1. trigonal LiCaCuSiS4 [P31, no. 144]: DD-RSH-CAM with spin-orbit coupling calculated DD-RSH-CAM E_g(min. direct) − E_g(fundamental) 0.09 eV
2. CdZnSi2As4 [I-4]: DD-RSH-CAM with spin-orbit coupling calculated DD-RSH-CAM E_g(min. direct) − E_g(fundamental) 0.00 eV
3. orthorhombic AsP [Cmc21, no. 36]: DD-RSH-CAM with spin-orbit coupling calculated DD-RSH-CAM E_g(min. direct) − E_g(fundamental) 0.02 eV
4. monoclinic BaSrPH [P21/c, no. 14]: DD-RSH-CAM with spin-orbit coupling calculated DD-RSH-CAM E_g(min. direct) − E_g(fundamental) 0.12 eV
5. orthorhombic Ba2MoO5 [Pna21, no. 33]: DD-RSH-CAM with spin-orbit coupling calculated DD-RSH-CAM E_g(min. direct) − E_g(fundamental) 0.06 eV
6. trigonal MgCd4Ge2Te4Se3 [P3m1, no. 156]: DD-RSH-CAM with spin-orbit coupling calculated DD-RSH-CAM E_g(min. direct) − E_g(fundamental) 0.06 eV
7. rhombohedral AlTi3Si3O12N [R3, no. 146]: DD-RSH-CAM calculated DD-RSH-CAM E_g(min. direct) − E_g(fundamental) 0.00 eV
8. ZnBe3Se4 [Pmn21]: DD-RSH-CAM with spin-orbit coupling calculated DD-RSH-CAM E_g(min. direct) − E_g(fundamental) 0.11 eV
9. rhombohedral MgHgO2 [R-3m, no. 166]: DD-RSH-CAM with spin-orbit coupling calculated DD-RSH-CAM E_g(min. direct) − E_g(fundamental) 0.52 eV
10. BiAsO3 [P21/c]: DD-RSH-CAM with spin-orbit coupling calculated DD-RSH-CAM E_g(min. direct) − E_g(fundamental) 0.08 eV
11. 6H-silicon carbide: DD-RSH-CAM calculated DD-RSH-CAM E_g(min. direct) − E_g(fundamental) 1.22 eV
12. hexagonal Ti6O9(BO3)N [P-6, no. 174]: DD-RSH-CAM calculated DD-RSH-CAM E_g(min. direct) − E_g(fundamental) 0.32 eV
13. orthorhombic SrPbHf2O6 [Pmn21, no. 31]: DD-RSH-CAM with spin-orbit coupling calculated DD-RSH-CAM E_g(min. direct) − E_g(fundamental) 0.29 eV
14. tetragonal BeAl2SiAs4 [I-4, no. 82]: DD-RSH-CAM with spin-orbit coupling calculated DD-RSH-CAM E_g(min. direct) − E_g(fundamental) 0.00 eV
15. monoclinic CuCdBS3 [Cc, no. 9]: DD-RSH-CAM with spin-orbit coupling calculated DD-RSH-CAM E_g(min. direct) − E_g(fundamental) 0.23 eV
16. BeSiN2 [P-42c]: DD-RSH-CAM calculated DD-RSH-CAM E_g(min. direct) − E_g(fundamental) 0.00 eV